Relaxed structures from a DFT study of interstitial Cu at the Ga core of the 30° Shockley partial in GaSb (F-43m)

They can include metastable forms and reference structures, such as a clean host or a free molecule. Learned potentials proposed many of the starting structures, and made any amorphous part.

The defect in the perfect supercell (CuGa288Sb288, charge -3), relaxed in r2SCAN:
577
Lattice="22.5373 -21.2484 0 22.5373 21.2484 0 0 0 17.3492" pbc="T T T"
Sb 30.06 -7.966 -0.002
Ga 25.039 -7.085 -0.001
Sb 40.065 -4.429 -0.001
Ga 32.55 3.541 -0.001
Sb 12.516 9.73 -0.001
Ga 36.289 -7.076 2.133
Ga 21.282 -17.705 2.165
Sb 21.284 -15.05 2.166
Sb 28.792 -15.059 2.165
Ga 16.274 -14.167 2.168
Ga 23.787 -14.165 2.166
Sb 16.274 -11.512 2.166
Sb 23.788 -11.511 2.166
Sb 31.289 -11.521 2.16
Ga 18.778 -10.627 2.166
Ga 26.291 -10.624 2.166
Sb 11.267 -7.97 2.163
Sb 18.779 -7.972 2.165
Sb 26.287 -7.969 2.17
Sb 33.796 -7.99 2.183
Ga 13.769 -7.085 2.166
Ga 21.283 -7.087 2.167
Ga 28.789 -7.092 2.157
Sb 6.259 -4.428 2.164
Sb 13.771 -4.43 2.164
Sb 21.284 -4.432 2.163
Sb 28.79 -4.433 2.169
Sb 36.315 -4.42 2.177
Ga 8.762 -3.542 2.165
Ga 16.275 -3.545 2.166
Ga 23.787 -3.545 2.166
Ga 31.288 -3.534 2.176
Ga 38.822 -3.535 2.175
Sb 1.248 -0.889 2.164
Sb 8.763 -0.888 2.163
Sb 16.276 -0.89 2.163
Sb 23.79 -0.889 2.164
Sb 31.301 -0.879 2.169
Sb 38.814 -0.878 2.16
Ga 3.75 -0.004 2.165
Ga 11.266 -0.001 2.165
Ga 18.78 -0.004 2.165
Ga 26.294 -0.004 2.166
Ga 33.805 0.013 2.163
Ga 41.314 0.004 2.164
Sb 3.75 2.65 2.164
Sb 11.267 2.653 2.163
Sb 18.781 2.651 2.163
Sb 26.292 2.652 2.164
Sb 33.799 2.663 2.171
Sb 41.318 2.658 2.166
Ga 6.253 3.537 2.164
Ga 13.772 3.538 2.164
Ga 21.284 3.539 2.165
Ga 28.795 3.541 2.166
Ga 36.305 3.54 2.167
Sb 13.773 6.191 2.164
Sb 21.284 6.194 2.162
Sb 28.795 6.197 2.163
Sb 36.307 6.196 2.166
Ga 8.756 7.077 2.163
Ga 16.276 7.076 2.165
Ga 23.786 7.081 2.164
Ga 31.298 7.083 2.167
Sb 16.275 9.729 2.168
Sb 23.787 9.737 2.163
Sb 31.299 9.738 2.164
Ga 11.259 10.601 2.176
Ga 18.776 10.622 2.164
Ga 26.29 10.624 2.165
Ga 33.802 10.623 2.166
Sb 18.784 13.278 2.169
Sb 26.292 13.279 2.163
Ga 21.284 14.162 2.166
Ga 28.794 14.166 2.165
Sb 21.283 16.817 2.164
Ga 23.784 17.704 2.164
Sb 22.534 -18.596 4.332
Ga 25.036 -17.709 4.334
Sb 17.526 -15.054 4.335
Sb 25.038 -15.054 4.334
Ga 20.029 -14.168 4.336
Ga 27.542 -14.167 4.334
Sb 12.518 -11.511 4.334
Sb 20.03 -11.513 4.334
Sb 27.543 -11.512 4.333
Ga 15.021 -10.626 4.336
Ga 22.533 -10.627 4.336
Ga 30.047 -10.626 4.333
Sb 15.022 -7.971 4.333
Sb 22.531 -7.972 4.337
Sb 30.036 -7.97 4.334
Ga 10.015 -7.084 4.333
Ga 17.525 -7.086 4.335
Ga 25.033 -7.086 4.338
Ga 32.54 -7.087 4.348
Sb 10.015 -4.429 4.332
Sb 17.528 -4.432 4.332
Sb 25.036 -4.429 4.336
Sb 32.547 -4.431 4.336
Sb 40.074 -4.438 4.337
Ga 5.005 -3.542 4.333
Ga 12.518 -3.543 4.334
Ga 20.032 -3.547 4.333
Ga 27.54 -3.546 4.336
Ga 35.047 -3.537 4.346
Sb 5.006 -0.887 4.332
Sb 12.52 -0.888 4.332
Sb 20.034 -0.892 4.331
Sb 27.547 -0.889 4.334
Sb 35.05 -0.88 4.334
Sb 42.566 -0.891 4.331
Ga 7.509 0 4.334
Ga 15.024 -0.004 4.333
Ga 22.536 -0.004 4.334
Ga 30.05 0.004 4.337
Ga 37.557 -0.003 4.333
Sb 7.51 2.654 4.331
Sb 15.024 2.65 4.332
Sb 22.537 2.651 4.332
Sb 30.045 2.659 4.336
Sb 37.558 2.653 4.335
Ga 10.014 3.541 4.333
Ga 17.528 3.536 4.333
Ga 25.04 3.539 4.334
Ga 32.548 3.549 4.34
Ga 40.06 3.539 4.335
Sb 10.017 6.195 4.33
Sb 17.53 6.189 4.332
Sb 25.041 6.194 4.331
Sb 32.548 6.202 4.337
Ga 12.525 7.074 4.338
Ga 20.031 7.08 4.333
Ga 27.543 7.082 4.333
Ga 35.054 7.082 4.336
Sb 12.529 9.725 4.337
Sb 20.031 9.735 4.331
Sb 27.544 9.737 4.332
Ga 15.03 10.622 4.342
Ga 22.534 10.622 4.333
Ga 30.046 10.625 4.334
Sb 15.027 13.272 4.328
Sb 22.539 13.277 4.333
Sb 30.049 13.28 4.331
Ga 17.526 14.153 4.342
Ga 25.04 14.166 4.334
Sb 25.039 16.821 4.332
Ga 20.034 17.7 4.338
Ga 22.531 21.245 4.334
Ga 21.279 -17.711 6.502
Sb 21.281 -15.056 6.503
Sb 28.797 -15.052 6.501
Ga 16.272 -14.167 6.505
Ga 23.784 -14.169 6.504
Sb 16.274 -11.512 6.503
Sb 23.786 -11.514 6.503
Sb 31.302 -11.511 6.5
Ga 11.265 -10.625 6.504
Ga 18.777 -10.627 6.504
Ga 26.29 -10.626 6.503
Sb 11.267 -7.97 6.501
Sb 18.774 -7.972 6.504
Sb 26.287 -7.971 6.506
Sb 33.81 -7.972 6.504
Ga 13.769 -7.085 6.503
Ga 21.276 -7.087 6.505
Ga 28.79 -7.086 6.504
Ga 36.319 -7.094 6.496
Sb 6.259 -4.427 6.5
Sb 13.771 -4.43 6.501
Sb 21.281 -4.431 6.502
Sb 28.793 -4.431 6.503
Sb 36.307 -4.436 6.503
Ga 8.762 -3.542 6.502
Ga 16.275 -3.546 6.502
Ga 23.784 -3.545 6.505
Ga 31.299 -3.544 6.505
Ga 38.811 -3.549 6.5
Sb 1.25 -0.888 6.501
Sb 8.763 -0.887 6.501
Sb 16.277 -0.892 6.5
Sb 23.788 -0.889 6.502
Sb 31.299 -0.886 6.503
Sb 38.81 -0.892 6.501
Ga 3.752 -0.001 6.503
Ga 11.267 -0.001 6.503
Ga 18.781 -0.008 6.501
Ga 26.293 -0.003 6.503
Ga 33.8 0.003 6.504
Ga 41.312 -0.006 6.502
Sb 18.783 2.646 6.498
Sb 3.754 2.654 6.501
Sb 11.268 2.653 6.501
Sb 26.292 2.654 6.502
Sb 33.8 2.658 6.506
Sb 41.313 2.65 6.503
Ga 6.258 3.541 6.502
Ga 13.774 3.535 6.504
Ga 21.284 3.538 6.502
Ga 28.795 3.543 6.505
Ga 36.305 3.539 6.505
Sb 13.775 6.187 6.504
Sb 21.285 6.193 6.499
Sb 28.795 6.198 6.502
Sb 36.307 6.195 6.503
Ga 8.764 7.083 6.501
Ga 16.279 7.074 6.505
Ga 23.788 7.08 6.502
Ga 31.297 7.088 6.506
Sb 16.277 9.728 6.503
Sb 23.788 9.735 6.499
Sb 31.298 9.742 6.503
Ga 11.27 10.621 6.5
Ga 18.779 10.62 6.503
Ga 26.29 10.624 6.501
Sb 18.785 13.276 6.503
Sb 26.297 13.279 6.498
Ga 21.287 14.161 6.505
Ga 28.798 14.166 6.501
Sb 21.288 16.817 6.504
Ga 23.789 17.704 6.505
Sb 22.534 -18.596 8.67
Ga 25.037 -17.709 8.671
Sb 17.524 -15.056 8.672
Sb 25.04 -15.054 8.671
Ga 20.027 -14.17 8.673
Ga 27.544 -14.166 8.672
Sb 12.517 -11.512 8.671
Sb 20.029 -11.515 8.671
Sb 27.545 -11.511 8.67
Ga 15.02 -10.626 8.673
Ga 22.533 -10.628 8.672
Ga 30.05 -10.624 8.671
Sb 15.02 -7.972 8.672
Sb 22.529 -7.973 8.672
Sb 30.051 -7.969 8.67
Ga 10.014 -7.083 8.671
Ga 17.522 -7.086 8.673
Ga 25.031 -7.085 8.673
Ga 32.56 -7.087 8.672
Sb 10.015 -4.428 8.669
Sb 17.525 -4.432 8.67
Sb 25.037 -4.43 8.671
Sb 32.553 -4.432 8.671
Sb 40.063 -4.432 8.67
Ga 35.057 -3.551 8.672
Ga 5.008 -3.542 8.672
Ga 12.518 -3.544 8.671
Ga 20.028 -3.547 8.671
Ga 27.542 -3.546 8.672
Sb 5.007 -0.886 8.67
Sb 12.52 -0.889 8.669
Sb 20.033 -0.892 8.669
Sb 27.544 -0.889 8.671
Sb 35.053 -0.892 8.67
Sb 42.566 -0.89 8.67
Ga 7.51 0 8.671
Ga 15.025 -0.007 8.671
Ga 22.536 -0.003 8.672
Ga 30.048 -0.001 8.672
Ga 37.556 -0.007 8.672
Sb 15.027 2.645 8.669
Sb 37.558 2.65 8.672
Sb 7.512 2.655 8.669
Sb 22.536 2.652 8.67
Sb 30.045 2.655 8.672
Ga 10.016 3.541 8.671
Ga 17.532 3.529 8.669
Ga 25.04 3.539 8.672
Ga 32.547 3.545 8.673
Ga 40.06 3.536 8.673
Sb 10.016 6.196 8.669
Sb 17.534 6.18 8.666
Sb 25.041 6.194 8.669
Sb 32.549 6.2 8.672
Ga 12.521 7.08 8.671
Ga 20.033 7.077 8.67
Ga 27.542 7.086 8.67
Ga 35.054 7.081 8.673
Sb 12.52 9.735 8.67
Sb 20.035 9.732 8.668
Sb 27.542 9.74 8.669
Ga 15.024 10.621 8.67
Ga 22.537 10.621 8.67
Ga 30.045 10.628 8.672
Sb 15.023 13.275 8.666
Sb 22.548 13.277 8.667
Sb 30.049 13.282 8.67
Ga 17.526 14.161 8.67
Ga 25.048 14.164 8.669
Sb 25.046 16.819 8.67
Ga 20.029 17.702 8.671
Ga 22.532 21.245 8.671
Ga 21.28 -17.711 10.841
Sb 21.282 -15.055 10.84
Sb 28.798 -15.052 10.839
Ga 16.271 -14.169 10.842
Ga 23.785 -14.168 10.841
Sb 16.273 -11.514 10.84
Sb 23.787 -11.513 10.839
Sb 31.302 -11.511 10.84
Ga 18.776 -10.628 10.841
Ga 26.291 -10.626 10.841
Sb 11.265 -7.97 10.839
Sb 18.775 -7.973 10.84
Sb 26.287 -7.971 10.838
Sb 33.81 -7.971 10.837
Ga 13.768 -7.085 10.842
Ga 21.277 -7.087 10.841
Ga 28.792 -7.086 10.839
Ga 36.319 -7.094 10.836
Sb 6.261 -4.427 10.839
Sb 13.77 -4.43 10.839
Sb 21.279 -4.432 10.838
Sb 28.794 -4.431 10.839
Sb 36.308 -4.436 10.838
Ga 8.763 -3.542 10.84
Ga 16.274 -3.546 10.841
Ga 23.782 -3.545 10.84
Ga 31.299 -3.546 10.841
Ga 38.811 -3.548 10.843
Sb 1.25 -0.888 10.838
Sb 8.764 -0.888 10.838
Sb 16.277 -0.892 10.839
Sb 23.788 -0.889 10.84
Sb 31.298 -0.888 10.84
Sb 38.809 -0.891 10.84
Ga 3.753 -0.001 10.84
Ga 11.267 -0.002 10.839
Ga 18.781 -0.008 10.84
Ga 26.292 -0.003 10.842
Ga 33.801 0 10.84
Ga 41.313 -0.005 10.841
Sb 18.783 2.646 10.838
Sb 3.755 2.654 10.838
Sb 11.269 2.653 10.838
Sb 26.292 2.653 10.839
Sb 33.8 2.656 10.839
Sb 41.315 2.651 10.84
Ga 6.258 3.542 10.84
Ga 13.774 3.535 10.837
Ga 21.284 3.537 10.84
Ga 28.794 3.546 10.84
Ga 36.304 3.537 10.841
Sb 13.775 6.187 10.834
Sb 21.286 6.192 10.838
Sb 28.793 6.201 10.837
Sb 36.306 6.193 10.841
Ga 8.765 7.083 10.841
Ga 16.28 7.072 10.832
Ga 23.789 7.08 10.839
Ga 31.296 7.087 10.84
Sb 16.279 9.725 10.831
Sb 23.789 9.735 10.838
Sb 31.297 9.741 10.839
Ga 11.27 10.622 10.842
Ga 18.779 10.62 10.837
Ga 26.291 10.624 10.84
Ga 33.801 10.624 10.841
Sb 18.789 13.275 10.831
Sb 26.297 13.279 10.838
Ga 21.29 14.16 10.833
Ga 28.798 14.166 10.841
Sb 21.287 16.817 10.836
Ga 23.788 17.705 10.838
Sb 22.535 -18.596 13.008
Ga 25.037 -17.709 13.009
Sb 17.525 -15.055 13.009
Sb 25.039 -15.053 13.008
Ga 20.029 -14.169 13.01
Ga 27.543 -14.166 13.009
Sb 12.517 -11.511 13.008
Sb 20.029 -11.514 13.008
Sb 27.544 -11.512 13.008
Ga 15.02 -10.627 13.01
Ga 22.533 -10.627 13.009
Ga 30.048 -10.624 13.011
Sb 15.021 -7.972 13.009
Sb 22.532 -7.972 13.007
Sb 30.038 -7.969 13.009
Ga 10.014 -7.084 13.01
Ga 17.524 -7.086 13.01
Ga 25.035 -7.087 13.01
Ga 32.543 -7.086 12.998
Sb 10.016 -4.43 13.008
Sb 17.527 -4.432 13.008
Sb 25.034 -4.431 13.006
Sb 32.545 -4.429 13.009
Sb 40.072 -4.437 13.004
Ga 5.005 -3.542 13.008
Ga 12.518 -3.543 13.009
Ga 20.03 -3.547 13.009
Ga 27.538 -3.547 13.008
Ga 35.048 -3.54 13.001
Sb 5.007 -0.887 13.007
Sb 12.52 -0.889 13.007
Sb 20.033 -0.892 13.008
Sb 27.546 -0.89 13.008
Sb 35.05 -0.883 13.009
Sb 42.567 -0.891 13.009
Ga 7.51 0 13.008
Ga 15.024 -0.004 13.008
Ga 22.536 -0.003 13.01
Ga 30.049 0.006 13.007
Ga 37.556 -0.005 13.011
Sb 15.024 2.65 13.006
Sb 7.511 2.654 13.007
Sb 22.537 2.652 13.008
Sb 30.045 2.661 13.005
Sb 37.557 2.652 13.009
Ga 10.015 3.541 13.007
Ga 17.528 3.534 13.006
Ga 25.04 3.539 13.009
Ga 32.549 3.546 13.009
Ga 40.06 3.537 13.01
Sb 10.019 6.195 13.007
Sb 17.531 6.187 13.002
Sb 25.041 6.194 13.007
Sb 32.548 6.2 13.006
Ga 12.526 7.075 13.004
Ga 20.032 7.08 13.006
Ga 27.543 7.083 13.009
Ga 35.052 7.082 13.01
Sb 12.528 9.727 13.003
Sb 20.031 9.735 13.006
Sb 27.543 9.738 13.008
Ga 15.033 10.616 12.994
Ga 22.534 10.622 13.007
Ga 30.045 10.625 13.01
Sb 15.04 13.264 12.991
Sb 22.542 13.276 13.003
Sb 30.048 13.28 13.008
Ga 17.534 14.155 12.994
Ga 25.041 14.166 13.005
Sb 25.04 16.82 13.006
Ga 20.034 17.7 13.006
Ga 22.532 21.245 13.008
Ga 21.281 -17.709 15.178
Sb 21.283 -15.053 15.177
Sb 28.795 -15.055 15.176
Ga 16.273 -14.167 15.179
Ga 23.787 -14.168 15.179
Sb 16.274 -11.512 15.177
Sb 23.788 -11.513 15.176
Sb 31.293 -11.517 15.181
Ga 18.778 -10.627 15.178
Ga 26.291 -10.625 15.179
Sb 11.267 -7.971 15.177
Sb 18.778 -7.972 15.177
Sb 26.289 -7.97 15.177
Sb 33.801 -7.986 15.159
Ga 13.769 -7.085 15.179
Ga 21.282 -7.086 15.178
Ga 28.791 -7.093 15.189
Ga 36.302 -7.086 15.182
Sb 6.258 -4.428 15.176
Sb 13.771 -4.43 15.176
Sb 21.284 -4.431 15.177
Sb 28.786 -4.436 15.171
Sb 36.313 -4.425 15.167
Ga 8.761 -3.543 15.177
Ga 16.274 -3.545 15.178
Ga 23.787 -3.545 15.179
Ga 31.284 -3.531 15.173
Ga 38.822 -3.541 15.175
Sb 1.249 -0.888 15.176
Sb 8.762 -0.888 15.175
Sb 16.276 -0.89 15.176
Sb 23.789 -0.889 15.177
Sb 31.301 -0.876 15.171
Sb 38.812 -0.884 15.181
Ga 3.752 -0.002 15.177
Ga 11.266 -0.002 15.177
Ga 18.78 -0.005 15.177
Ga 26.294 -0.004 15.178
Ga 33.806 0.011 15.184
Ga 41.314 -0.001 15.179
Sb 18.78 2.65 15.175
Sb 3.753 2.653 15.176
Sb 11.267 2.653 15.175
Sb 26.293 2.653 15.177
Sb 33.8 2.66 15.175
Sb 41.316 2.655 15.177
Ga 6.256 3.539 15.177
Ga 13.772 3.538 15.176
Ga 21.282 3.539 15.177
Ga 28.795 3.541 15.179
Ga 36.305 3.54 15.18
Sb 13.773 6.191 15.174
Sb 21.283 6.194 15.175
Sb 28.795 6.196 15.177
Sb 36.307 6.196 15.176
Ga 8.761 7.08 15.177
Ga 16.277 7.075 15.169
Ga 23.786 7.081 15.176
Ga 31.297 7.083 15.179
Sb 16.276 9.728 15.168
Sb 23.786 9.736 15.175
Sb 31.299 9.738 15.177
Ga 11.266 10.603 15.172
Ga 18.777 10.622 15.176
Ga 26.289 10.625 15.177
Ga 33.802 10.622 15.178
Sb 18.786 13.278 15.167
Sb 26.291 13.28 15.174
Ga 21.286 14.163 15.17
Ga 28.793 14.165 15.177
Sb 21.285 16.818 15.176
Ga 23.786 17.705 15.177
Sb 22.533 -18.596 17.345
Ga 25.035 -17.711 17.346
Sb 25.038 -15.056 17.346
Sb 17.529 -15.049 17.346
Ga 20.032 -14.164 17.347
Ga 27.54 -14.168 17.347
Sb 12.518 -11.512 17.345
Sb 20.033 -11.511 17.346
Sb 27.542 -11.514 17.346
Ga 15.021 -10.627 17.347
Ga 22.536 -10.625 17.347
Ga 30.037 -10.617 17.346
Sb 15.023 -7.971 17.346
Sb 22.535 -7.971 17.346
Ga 10.013 -7.083 17.346
Ga 17.526 -7.086 17.347
Ga 32.611 -7.066 17.347
Cu 35.082 -6.189 17.338
Sb 10.015 -4.428 17.344
Sb 17.526 -4.431 17.345
Sb 25.04 -4.43 17.346
Sb 32.536 -4.413 17.345
Ga 35.054 -3.567 17.347
Ga 5.004 -3.542 17.346
Ga 12.518 -3.543 17.346
Ga 20.03 -3.546 17.346
Ga 27.545 -3.546 17.346
Sb 5.005 -0.888 17.344
Sb 12.52 -0.888 17.344
Sb 20.033 -0.891 17.344
Sb 27.546 -0.89 17.345
Sb 35.054 -0.874 17.347
Sb 42.567 -0.889 17.346
Ga 7.509 -0.002 17.345
Ga 15.024 -0.003 17.346
Ga 22.537 -0.003 17.347
Ga 30.05 -0.001 17.347
Ga 37.553 0.01 17.347
Sb 7.51 2.652 17.344
Sb 15.025 2.651 17.344
Sb 22.536 2.652 17.344
Sb 30.047 2.655 17.346
Sb 37.562 2.659 17.347
Ga 10.013 3.539 17.345
Ga 17.528 3.538 17.345
Ga 25.039 3.539 17.346
Ga 40.063 3.545 17.347
Sb 10.014 6.193 17.345
Sb 17.527 6.192 17.341
Sb 25.039 6.195 17.344
Sb 32.55 6.197 17.346
Ga 12.519 7.078 17.345
Ga 20.03 7.081 17.345
Ga 27.542 7.084 17.346
Ga 35.055 7.081 17.347
Sb 20.03 9.736 17.343
Sb 27.542 9.739 17.344
Ga 15.024 10.605 17.343
Ga 22.533 10.623 17.345
Ga 30.045 10.624 17.347
Sb 15.037 13.264 17.339
Sb 22.535 13.278 17.342
Sb 30.047 13.279 17.344
Ga 17.54 14.162 17.344
Ga 25.038 14.164 17.345
Sb 25.04 16.819 17.344
Ga 20.028 17.703 17.346
Ga 22.531 21.246 17.346
